DFT results

[PET-MAD-S 1.6 (machine-learned potential)] MgSnN2 (P3m1), on the lattice of MgGeN2: elastic constant C44 = 35.00 GPa, Poisson's ratio (Voigt–Reuss–Hill average) = 0.397, longitudinal sound velocity vl (polycrystalline) = 7.270 km s⁻¹, shear sound speed (polycrystalline) = 3.009 km s⁻¹, elastic Debye temperature θD = 443.3 K